{"compound": "Hg1 In4 Se9 Zn2", "space_group": "P1", "method": "HSE06 hybrid DFT", "calculated band gap [eV]": 1.66}